Calculations on a (110) slab of monoclinic Y$_{2}$V$_{2}$O$_{7}$ in C2/m, #12 (d$_{slab}$ = 16.0 Å) with MACE-MPA-0+D3(BJ) (machine-learned potential) yield an E$_{surf}$ of 1.05 J/m^2.
Calculations on Cs3KNa4Se2Te2 in I4mm with PBEsol+D3(BJ) yield a conduction-band effective mass of 0.23 m_e.
Calculations on a Zr dopant on a Hf site (Zr$_\text{Hf}$) (site 2 of 4) in tetragonal Hf$_{9}$TiIn$_{2}$ in P4/mmm, #123 (substituted fraction x = 1/18) with r2SCAN yield an a of 4.413 Å, a c of 13.24 Å, an avg. dopant–NN distance (12 neighbors) of 3.123 Å and a ΔV/V (per-atom volumes) of 0.191 %.
With PBEsol, we obtain for a (11$\bar{2}$0) slab of trigonal Co$_{5}$Pd in P$\bar{3}$m1, #164 (d$_{slab}$ = 7.6 Å) a density of states N(E) averaged over approximately E$_{F}$ ± 0.2 eV of 1.031 states/eV per atom, a degree of spin polarisation around E$_{F}$ of -72.79 % and a highest spin magnetic moment among all atomic sites of 1.952 μ_B.
Calculations on trigonal V$_{4}$In$_{2}$CN in P$\bar{3}$m1, #164 with PBEsol+DMFT yield a maximum long-time d-shell magnetic moment in the paramagnetic phase of 0.291 μ_B and a maximum equal-time d-shell moment of 1.873 μ_B.
With SevenNet-0 (machine-learned potential), we obtain for a (11$\bar{2}$0) slab of trigonal Cs$_{2}$PdTeO$_{6}$ in P$\bar{3}$m1, #164 (d$_{slab}$ = 9.6 Å) an E$_{surf}$ of 0.18 J/m^2.
Calculations on rhombohedral W$_{7}$Cr$_{6}$ in R$\bar{3}$m, #166 with PBEsol yield a volume of 13.7 Å^3/atom.
Calculations on a (11$\bar{2}$0) slab of trigonal MgHgTe$_{2}$ in P3m1, #156 (d$_{slab}$ = 9.2 Å) with PBEsol yield an ionization potential (IP) of 5.46 eV.
With r2SCAN, we obtain for a (010) slab of orthorhombic PdNiGeSi in Pmc2$_{1}$, #26 (d$_{slab}$ = 5.9 Å) an E$_{surf}$ of 1.68 J/m^2.
With r2SCAN, we obtain for a neutral Rh-on-Pd antisite defect (Rh$_\text{Pd}$) in rhombohedral RhPdO$_{2}$ in R$\bar{3}$m, #166 (28-atom cell, chemical potentials of the pure elements) a defect formation energy of 0.46 eV.
With LDA, we obtain for the (110) surface of V4MoIr5 in P4/mmm (7.7 Å film) a density of states N(E) averaged over approximately E$_{F}$ ± 0.2 eV of 1.195 states/eV per atom.
With PBEsol+DMFT, we obtain for a neutral Fe monovacancy (V$_\text{Fe}$) in tetragonal FeCoGa in I4mm, #107 (27-atom supercell) a maximum long-time d-shell magnetic moment in the paramagnetic phase of 1.776 μ_B and a maximum equal-time d-shell moment of 2.305 μ_B.
With HSE06, we obtain for a (11$\bar{2}$0) slab of trigonal RbFeO$_{6}$I in P312, #149 (d$_{slab}$ = 5.0 Å) an E$_{surf}$ of 0.51 J/m^2.
With HSE06, we obtain for RbInP in C2/m a ΔE$_{f}$ of -0.43 eV/atom.
With r2SCAN, we obtain for a Sb dopant on a Te site (Sb$_\text{Te}$) in tetragonal Ba$_{2}$OTe in P4/nmm, #129 (dopant: Sb, 12.5%) a total spin magnetic moment of the cell of 0.999 μ_B and a highest spin magnetic moment among all atomic sites of 0.284 μ_B.
With r2SCAN, we obtain for Sb substituting for Ta in C40 TaSi2 in P6422 (11.1% Sb) a density of states N(E) averaged over approximately E$_{F}$ ± 0.4 eV of 0.291 states/eV per atom.
Calculations on a (010) slab of monoclinic Ag$_{2}$HgGeS$_{3}$Se in Cm, #8 (d$_{slab}$ = 4.0 Å) with r2SCAN yield an E$_{surf}$ of 0.40 J/m^2.
With vdW-DF-cx, we obtain for orthorhombic Mn$_{2}$ClI$_{5}$ in Amm2, #38 a density of states N(E) averaged over approximately E$_{F}$ ± 0.4 eV of 0.662 states/eV per atom, a degree of spin polarisation around E$_{F}$ of 77.97 % and a highest spin magnetic moment among all atomic sites of 3.950 μ_B.
Calculations on IrRh2Al4 in Cmmm with r2SCAN yield a Debye temperature Θ$_{D}$ from the average sound velocity of 449.6 K.
With rMS-RPBEl, we obtain for a free-standing 2D crystal of monoclinic Hf$_{2}$TaS$_{3}$Te$_{3}$ in Cm, #8 (2L) (remark: doubtful) a WF of 4.54 eV.
Calculations on the (11-20) surface of BaPdNiZn in R3m (6.5 Å film) with PBEsol yield a calculated E$_{g}$ of 0.00 eV.
With r²SCAN+D4, we obtain for a neutral Br monovacancy (V$_\text{Br}$) in orthorhombic BaClBr in Pnma, #62 (24-atom supercell) a total spin magnetic moment of the cell of 1 μ_B and a highest spin magnetic moment among all atomic sites of 0.046 μ_B.
Calculations on a (10$\bar{1}$0) slab of hexagonal Ti$_{3}$Ir$_{2}$Ge$_{3}$ in P$\bar{6}$2m, #189 (d$_{slab}$ = 6.1 Å) with LDA yield a density of states N(E) averaged over approximately E$_{F}$ ± 0.2 eV of 0.850 states/eV per atom.
With PBEsol+D3(BJ), we obtain for a thin (001)-oriented layer of Ca$_{4}$LaSe$_{5}$ (~15 Å thick ({100} of the parent cubic lattice)) a WF of 2.82 eV.
With LDA, we obtain for a neutral Zr interstitial in ScHfZr6 in P-6m2 (24-atom cell) a density of states N(E) averaged over approximately E$_{F}$ ± 0.4 eV of 1.135 states/eV per atom.
With PBEsol, we obtain for a N dopant on an O site (N$_\text{O}$) (next to 2 Ti and 1 W) in tetragonal WTiO$_{4}$ in I$\bar{4}$m2, #119 (dopant: N, 25%) a density of states N(E) averaged over approximately E$_{F}$ ± 0.4 eV of 0.384 states/eV per atom.
With rev-vdW-DF2, we obtain for a neutral Sn monovacancy (V$_\text{Sn}$) in tetragonal LaSnSe in I4/mmm, #139 (30-atom cell, chemical potentials of the pure elements) (remark: doubtful: it includes the strain energy of another functional's geometry) a defect formation energy of 0.91 eV.
Calculations on Zn substituting for Ga in YCu4Ga in Cmmm (1 in 6) with r2SCAN yield a density of states N(E) averaged over approximately E$_{F}$ ± 0.4 eV of 0.468 states/eV per atom.
With r2SCAN, we obtain for cubic Mg$_{4}$SnGeO$_{8}$ in F$\bar{4}$3m, #216 a volume of 10.6 Å^3/atom.
Calculations on a neutral Rh monovacancy (V$_\text{Rh}$) (4-fold site) in tetragonal SrRh$_{2}$Zn$_{2}$ in I4/mmm, #139 (30-atom supercell) with PBEsol yield a density of states N(E) averaged over approximately E$_{F}$ ± 0.4 eV of 0.566 states/eV per atom.
With HSE06, we obtain for orthorhombic PbCdSn$_{2}$Se$_{4}$ in Cccm, #66 a calculated E$_{g}$ of 0.00 eV.
Calculations on tetragonal Sc$_{2}$HfCu in P4/mmm, #123 with TASK yield a calculated E$_{g}$ of 0.00 eV.